SiO2 (amorphous, Si:OH = 6:1, model formula Si36O75H6), based on 5 structures with 117 atoms each by r2SCAN+rVV10 (remark: the glass is a bond-switching model) -> density 2.19 g/cm³
an adlayer of atomic F on Si-terminated Mo5Si3(110), 1.01 nm² cell by rev-vdW-DF2 (remark: the surface itself rearranges; at best metastable in rev-vdW-DF2) -> WF at 15.9 per nm² 7.07 eV, average net Bader charge on each adsorbate at 15.9 nm^-2 -0.79 e
melt-quenched amorphous InGaZnO4 (quench rate 3 K/ps), O atom (bonded to 1 In, 1 Ga and 2 Zn; 3.78 Å from the defect) at interstitial H (charge +1; as a hydroxyl; nearest metals Zn at 2.3 Å, Ga at 2.4 Å, In at 2.5 Å, In at 2.8 Å and Zn at 3.0 Å) by DFT (r2SCAN) (remark: not checked against measurements; a learned potential made the glass; includes a lasting rearrangement of the glass; without the cell's charged background, about 0.2 eV higher per unit of positive charge; with the core hole its sign may differ) -> initial-state chemical shift of the O 1s binding energy from its mean in the defect-free film 0.07 eV, O 1s binding energy shift in the initial-state approximation, relative to the same atom without the defect 0.04 eV
monoclinic HfO2 in P21/c, No. 14, As dopant on a Hf site (As_Hf), charge 0, spin 1/2, about C1 symmetry, nucleus: As with 3 O at 1.79 to 1.81 Å, part of the defect and with the most spin by hybrid DFT (HSE06) (remark: this charge is never the stable one) -> ⁷⁵As nuclear quadrupole coupling constant -83.8 MHz, EFG asymmetry (Vxx − Vyy)/Vzz 0.19, Voronoi spin population of the atom 0.343 electrons, s-projected spin magnetization within the atom's PAW sphere 0.209 electrons, p-projected spin magnetization within the atom's PAW sphere 0.104 electrons, d-projected spin magnetization within the atom's PAW sphere -0.003 electrons
HfSi in Pnma, No. 62, Hf excess of 0.2 at.% by PBEsol + dilute-defect thermodynamics (remark: the same calculation in r2SCAN missed its lab check on diffusion in compounds; a lower path may exist) -> apparent activation energy for a-axis diffusion by the Hf vacancy mechanism at 300 °C, vacancy formation plus migration 8.46 eV, effective activation energy for diffusion along a via the Si antisite-vacancy pair at 300 °C (formation + migration) 15.16 eV, effective Ea of diffusion by the divacancy mechanism at 300 °C, a direction, sum of formation and migration energies 6.17 eV, effective activation energy for Hf interstitial-mediated diffusion along the a axis at 300 °C (formation + migration) 7.45 eV
the reaction AlH(CH3)2I* → AlH(CH3)2* + I* on Al-terminated γ-TiAl(110) by harmonic transition-state theory on optB88-vdW//rev-vdW-DF2 (remark: the same calculation in rev-vdW-DF2 missed its lab check on barriers; only an estimate, as no saddle converged) -> common logarithm of the rate constant of the back reaction in s⁻¹ per site, at 300 °C and unit coverages 9.6
amorphous 4:2:3 indium-gallium-zinc oxide, O atom (neighbours Zn at 2.05 Å (which has 4 O), In at 2.14 Å (5 O), In at 2.17 Å (6 O), In at 2.27 Å (5 O); 2.54 Å from the defect) at an O vacancy (charge 0; the missing O was bonded to 3 In and 1 Zn; nearest metals In at 1.7 Å, In at 2.1 Å, Zn at 2.4 Å, In at 2.7 Å and Zn at 3.1 Å), convolved with a 1 eV broadening function, energies calibrated on the observed peak of ZnO by r2SCAN with half a core hole (remark: not checked against measurements; a learned potential made the glass; it may ionize in a larger cell) -> absolute height of the 1st of 3 peaks in the oxygen K-edge absorption spectrum 1.10 Mb, peak absorption cross section at the oxygen K edge (2nd peak out of 3) 0.74 Mb, O K-edge NEXAFS cross section at the 3rd of 3 maxima 0.74 Mb
otherwise H-covered Si(001)-2×1, band of the Ge-H stretch of GeH bonded to Ge and two Si (one mode per cell) at the reacting site after the step AsH3(g) → AsH2* + H* (at the two atoms of one dimer (bare Ge and bare Ge)), 2.4 nm² cell by DFT (PBEsol) (remark: not checked against measurements; the product may have lower forms; rough, from few k-points) -> in-plane infrared intensity Ix + Iy per cell 35 km/mol
Cl replacing O in the Pt(111)/m-HfO2(010)/Pt(111) MIM stack, d = 2.1 Å from the electrode's outermost plane, interface 1, 2 Hf + 1 Pt coordination, 9.4×10¹³ cm^-2 by DFT (PBEsol) (remark: one site in one model; only its sign was checked against measurements) -> ΔΦB,n (> 0 when the effective work function increases) -0.22 eV
CCHC(CHC)CHC* dissociation into CCHCCHC* and CHC* on Ni(111) by r2SCAN+rVV10//rev-vdW-DF2 (remark: not checked against measurements) -> energy of reaction with all species adsorbed separately 0.22 eV
gaseous ZrF4(thf), name: tetrafluoro(tetrahydrofuran)zirconium by PBE0-D3(BJ)//ωB97X-D3(BJ) (remark: not checked against measurements) -> vertical ionization potential 10.88 eV, adiabatic ionization energy (cation is a weakly bound complex of fragments) 9.69 eV
gas-phase dissociative ionization e⁻ + SiH3(NMe2) → SiH2(NMe2) + H⁺ + 2 e⁻ by PBE0-D3(BJ)//ωB97X-D3(BJ) (remark: not checked against measurements) -> Eth (thermochemical, 0 K) 17.19 eV
F-for-O substitution in amorphous Ga-Zn oxide with 2 Ga to every 1 Zn, at the position of a host O atom formerly bound to Ga (1.85 Å), Ga (1.90 Å) and Ga (1.90 Å) by hybrid DFT (HSE06) (remark: a learned potential made the glass; not checked against measurements; one site in one model) -> reaction energy for filling the oxygen vacancy with ½F2 (charge state 0 → +1, Fermi level at the CBM, negative if favorable) -3.22 eV, reaction energy for filling the oxygen vacancy with ½F2 (charge state +2 → +1, Fermi level at the CBM, negative if favorable) -4.74 eV
gas-phase dissociative electron attachment e⁻ + ZrCpF → ZrCp⁻ + F by CCSD(T)//ωB97X-D3(BJ) (remark: not checked against measurements) -> Eth (thermochemical, 0 K) 6.12 eV
wurtzite ZnO, Ag dopant on a Zn site (Ag_Zn) by r2SCAN with HSE06 band edges + a polaron self-interaction correction (remark: less sure for a partly filled d or f shell; the host's gap may be too narrow; this method missed its lab check) -> E(0/1−) - E_VBM 1.43 eV, E_CBM - E(0/1−) 1.11 eV; vs lab value: ZnO (P63mc): defect level above the valence band 200 meV, or 0.2 eV (for Ag, acceptor, approximate), defect level below the conduction band 0.23 eV (for Ag, acceptor, on Zn site)
gaseous Se(SiH3), name: (silyl)selenium by ωB97M-V//ωB97X-D3(BJ) (remark: not checked against measurements) -> vertical ionization potential 9.30 eV, adiabatic ionization energy 9.09 eV, electron affinity at the fixed neutral geometry 2.41 eV, adiabatic electron affinity EA_ad 2.59 eV, anion vertical detachment energy 2.76 eV
inward diffusion of H at the Cu(110) surface, 1.8 H atoms/nm², from its most stable site on the surface to that up to 2.15 Å deep by rev-vdW-DF2 -> Ea (overall, without ZPE) 0.89 eV, zero-point energy correction to the barrier 0.01 eV, attempt frequency ν0 (T = 300 °C) 8.1e+12 s⁻¹
Al in Fm-3m by RPBE (remark: not checked against measurements) -> total Fermi surface area, summed over both spins 60.1 Å⁻², average Fermi velocity 15.9 ×10⁵ m/s, density of states at the Fermi level 0.412 states/(eV atom)
K_ad on free-standing ML 2H-WSe2 by hybrid DFT (HSE06) -> thermodynamically stable charge state with the Fermi level at mid-gap 1 e, most positive thermodynamically stable charge 1 e, lowest stable charge state 0.00 e
one Ta adatom on freestanding monolayer h-BN with a ring vacancy of six atoms by r2SCAN+rVV10 (remark: this method missed its lab check) -> E_bind at the most favourable binding site, free-atom reference, positive when bound 8.17 eV, E_f at the lowest-energy site (μ_Ta = bulk Ta) 0.13 eV, energy of the lowest-energy site referenced to the adatom on the pristine sheet -7.37 eV
the gas-phase dissociation InMe2(NHMe)⁻ → InMe2⁻ + NHMe by ωB97M-V//ωB97X-D3(BJ) (remark: not checked against measurements) -> energy change on dissociation at 0 K 1.91 eV
gaseous RuCl2(CO), name: carbonyldichlororuthenium by r2SCAN-D4//ωB97X-D3(BJ) (remark: not checked against measurements) -> vertical ionization potential 9.20 eV, electron affinity at the fixed neutral geometry 2.91 eV, adiabatic electron affinity EA_ad 3.12 eV, anion vertical detachment energy 3.17 eV
clean NiAl(110) surface after uptake of 8.7 I atoms/nm², surface unit cell of 0.92 nm² by r2SCAN+rVV10 (remark: a rebuilt layer, which a real surface needn't reach) -> mean Bader charge before modification of surface Al bonded to 1 I of the added atoms 1.51 e, Q_Bader (mean, after modification) of surface Al bonded to 1 added I 1.79 e, initial mean bond distance to back-bonded Ni neighbours, intact bonds, for surface Al that takes up 1 added I 2.508 Å, mean bond distance from surface Al carrying 1 added I to its back-bonded Ni neighbors, intact bonds, after modification 2.478 Å
decomposition of adsorbed Ta(NH2)Cl4 to adsorbed Ta(NH)Cl4 and adsorbed H on the nitrogen-terminated (10-11) face of ε-TaN by harmonic transition-state theory on rev-vdW-DF2 (remark: this method missed its lab check on barriers; a bond is so stretched that an adsorbate may be little more than its pieces; a lower path, on which other bonds change too, may exist; the barrier may be far too high, as the path may not begin at the reactant's lowest pose) -> 200 °C forward rate constant, log10(k/s⁻¹) -0.3, 300 °C forward rate constant, log10(k/s⁻¹) 2.2, 400 °C forward rate constant, log10(k/s⁻¹) 3.9, common logarithm of the rate constant of the back reaction in s⁻¹ per site, at 300 °C and unit coverages -9.0
polar orthorhombic (Pca21) ZrO2 with Cr on 12.5% of the cation sites and compensating vacancies on 3.12% of the O sites, stress-free, one quasi-random Zr28Cr4O62 cell by r2SCAN+rVV10 -> cell volume normalized per cation site 33.44 Å3, average anion off-centring along the polar direction, relative to the fluorite sites 0.198 Å, net spin moment per supercell from a spin-parallel start 12 μ_B
α-cristobalite SiO2(101) with 4.9 single silanols per nm², O atom (in C3H11HfO6Ti; bonded to Ti and Hf; accepting an H bond from O) of the adsorbed product of the step Hf-O-H* + Ti(OMe)4 → Hf-O-Ti(OMe)3* + MeOH (earlier: HfCl4 binds at O-H and loses Cl as HCl, then H2O replaces the grafted group's Cl with OH, releasing HCl (three times)), coverage 0.61 per nm² by HSE06 ΔSCF on r2SCAN+rVV10 geometries (remark: not checked against measurements; the product may have lower forms) -> core-level O 1s binding-energy shift (relative to O bonded to C and Ti in gaseous Ti(OMe)4) -0.75 eV
gaseous ZrS2, name: zirconium disulfide by binary-encounter-Bethe (BEB) theory on Hartree-Fock orbitals with an ωB97M-V threshold (remark: not checked against measurements; Hartree-Fock's electronic state may differ from DFT's) -> electron-impact total ionization cross section (TICS) at 70 eV 13.7 Å², electron-impact total ionization cross section (TICS) at 100 eV 12.6 Å², electron-impact total ionization cross section (TICS) at 200 eV 9.27 Å², electron-impact total ionization cross section (TICS) at 500 eV 5.15 Å², electron-impact total ionization cross section (TICS) at 1000 eV 3.05 Å²
tetragonal Hf0.5Zr0.5O2 (P42/nmc) whose cation sites are 6.25% Al and 3.12% Ge and whose O sites are 1.56% vacant for charge compensation, zero external stress, random alloy modelled by one Zr15Hf14Al2GeO63 SQS by r2SCAN+rVV10 (remark: this method missed its lab check; the tetragonal cell is distorted, and is tetragonal only on average) -> total energy difference with respect to the polar Pca2_1 polymorph -19.5 meV per formula unit
removal of one neutral hydrogen atom from SiH3(NiPr2)⁺ in vacuum to leave SiH2(NiPr2)⁺ by ωB97M-V//ωB97X-D3(BJ) (remark: not checked against measurements) -> energy change on dissociation at 0 K 2.04 eV
gas-phase reaction SnCl → Sn + Cl by a collision-limit estimate on ωB97M(2)//PBE0-D3(BJ) (remark: not checked against measurements; spin-orbit coupling is treated only roughly) -> log10 of the upper-bound first-order rate constant (s⁻¹) in the high-pressure limit at 200 °C -25.8, log10 of the upper-bound first-order rate constant (s⁻¹) in the high-pressure limit at 300 °C -18.8, log10 of the upper-bound first-order rate constant (s⁻¹) in the high-pressure limit at 400 °C -13.9
Al2SiO5 in the amorphous state, reaction Si-O + NH3 → Si-NH2 + H-O of one molecule with one Si-O bond, one reaction site chosen for a low transition state: 1.57 Å bond, attacked Si 4-fold coordinated by O, leaving O linked to 1 Si and 1 Al at 147° from the bond by r2SCAN+rVV10 (remark: barely checked against measurements; a learned potential made the glass; other bonds change too; probably about 0.2 eV too low, to judge by coupled cluster on molecules; the search is unsure in glasses with a metal; includes the molecule's move from another atom, where it may react more easily; the attacked bond doesn't fully break) -> activation energy relative to the molecule's lowest-energy state next to the bond 1.47 eV
amorphous In-Ga-Zn oxide (In:Ga:Zn = 3:1:2), Zn atom (neighbours O at 1.91, 1.94, 1.98 and 2.08 Å; nearest metal Ga at 2.88 Å), defect-free, quenched sample 6 by HSE06 ΔSCF on r2SCAN geometries (remark: not checked against measurements; a learned potential made the glass) -> Zn 2p core-level shift (CLS) from the mean Zn binding energy in the pristine film -0.30 eV